Simulation summary

At the r2SCAN meta-GGA level, monoclinic Y₈Co₅ (space group P2₁/c) shows an antiferromagnetic ordering temperature of 268 K, a magnetic transition temperature (MFA) of 949 K, a Weiss constant θ of 674 K, a bandwidth of the spin-wave dispersion of 681 meV, a fastest spin-wave speed of 28 km/s and a magnon velocity (minimum) of 17 km/s.

At the r2SCAN+rVV10 level, orthorhombic Cs₂Te₂ (space group Pbam) shows an E_hull of 0.0 meV per atom, an E_coh per atom of 2.74 eV per atom, a density ρ of 4.94 g cm⁻³ and a formation energy per atom including spin-orbit coupling of -1.100 eV per atom.